An ordered monolayer of the alkyne C12H5F17 (Ge-H* + R-C≡CH → Ge-CH=CHR*, R = 1H,1H,2H,2H-perfluorodecyl) on (111)-oriented germanium passivated with one hydrogen atom on each topmost atom (2.89 molecules per nm², 2 per cell) was studied in rev-vdW-DF2 (remark: this kind of calculation missed its lab check; such changes were mostly too negative), where its change in work function on coating (the step in the vacuum level, with no band bending) equals 0.92 eV. Within rev-vdW-DF2, an ordered monolayer of the phosphonic acid C6H7O3P (R-PO(OH)2 → RPO3* + H2, R = phenyl) on clean tantalum (110) surface (5.21 molecules per nm², 2 per cell) is found to have a mean number of bonds to the surface of 5 per molecule and a mean bond length from the molecule's O to the surface's Ta of 2.25 Å. hydroxylated bixbyite In₂O₃(111) (3.4 bridging OH per nm²) with adsorbed MoCl₅ (coverage 0.56 per nm², reacted: split into MoOCl4 (with O from the surface, on In and O) and Cl (on In), 1 Mo-Cl bond opened) was studied in rev-vdW-DF2//r2SCAN+rVV10 (remark: not checked against measurements; other products may be lower), where its reactive adsorption energy from the gas (negative if exothermic) equals -3.58 eV. (0001)-oriented wurtzite AlN between short-circuited (110)-oriented NiAl electrodes (8 cation planes thick, CsCl-type NiAl strained to fit the film, abrupt single-domain model, polarized from bottom to top, with one N moved from the film's outermost layer into the electrode at the top interface, one per 42 Å², neutral cell) was studied in PBEsol with a finer k-mesh on r2SCAN+rVV10 geometries (remark: not checked against measurements; the electrode is strained by up to 6.0%; includes a slide or shear of the stack; includes the electrode's rearranging), where its energy to move that N into the electrode equals 4.02 eV. B on Ga's site next to Cd on Ga's site in wurtzite GaN (P63mc) (charge -1, C1 symmetry, local vibrational mode: the 2nd highest of 7) was studied in RPBE at r2SCAN's lattice (remark: may lie within the host's longitudinal optical band), where its harmonic wavenumber equals 756 cm-1. Within DFT-r2SCAN, an O atom (bonded to 1 Ga and 2 Zn; 2.79 Å from the defect) at interstitial H (charge -1; as a hydroxyl; nearest metals Zn at 2.3 Å, Ga at 2.5 Å, Ga at 3.1 Å, Zn at 3.4 Å and Ga at 3.4 Å) in amorphous ternary oxide containing gallium and zinc in a mole ratio of 2 to 1 (remark: not checked against measurements; a learned potential made the glass; metals trap two of the electrons; without the cell's charged background, about 0.2 eV higher per unit of positive charge; with the core hole its sign may differ) is found to have an initial-state O 1s binding-energy shift (relative to its element's mean in the defect-free film) of -0.36 eV and an initial-state O 1s binding-energy shift (relative to the same atom without the defect) of -0.19 eV. an isolated sulfur atom on freestanding graphene with a one-ring, six-atom nanopore whose 6 rim carbons are replaced by oxygen was studied in rev-vdW-DF2 on r2SCAN+rVV10 geometries (remark: barely checked against measurements), where its energy relative to an adatom on the pristine sheet (at its deepest site) equals -1.12 eV. A struck S lattice atom in molybdenum disulfide (2H polytype, bonded to 3 Mo, 150-atom cell at 0 K, at r2SCAN+rVV10's lattice, kicked along [-1 0.04 0.96 0.42], 4° from pointing at a bonded neighbour, on a line that passes 0.2 Å from the Mo atom 2.4 Å ahead) was studied in r2SCAN molecular dynamics (remark: not checked against measurements), where its energy stored in the relaxed damage (after a recoil of 24.8 eV) equals 6.05 eV. Within LAK on r2SCAN geometries, a Zn atom (bonded to 4 O at 1.91 to 2.06 Å) in amorphous In-Ga-Zn oxide (In:Ga:Zn = 2:1:2) (defect-free, quenched sample 7) (remark: such values missed their lab check; a learned potential made the glass) is found to have a quadrupole coupling C_Q of ⁶⁷Zn of 17.1 MHz. Within DFT-r2SCAN, platinum diffusion by exchange with a vacancy in hafnium diboride (P6/mmm) (on Hf's site, paired with a vacancy of Hf) (remark: not checked against measurements; an upper bound; activation energies built on it missed their lab check) is found to have a migration barrier (within the (001) plane) of 4.85 eV, a upper bound on the migration barrier (in all three dimensions) of 8.56 eV and a top of the highest hop in which the guest moves (above the lowest guest-vacancy pair) of 1.04 eV. H interstitial in amorphous In-Ti-O (In:Ti = 5:1) (mean over samples) was studied in HSE06 (relaxed in HSE06) + transition-state theory with r2SCAN prefactors (remark: a learned potential made the glass; the activation energy is too high, to judge by measurements on In-Ga-Zn oxides), where its activation energy of the defect's diffusivity (charge +1, 100 to 400 °C) equals 1.29 eV. An ordered monolayer of the carboxylic acid C3H6O2 (R-COOH → RCOO* + ½ H2, R = ethyl) on clean rhodium (111) surface (4.6 molecules per nm², 2 per cell) was studied in r2SCAN+rVV10 on rev-vdW-DF2 geometries (remark: not checked against measurements), where its reaction energy per molecule (from the uncoated surface and the gas, negative if favourable) equals -1.23 eV and its work function of the uncoated surface equals 5.25 eV.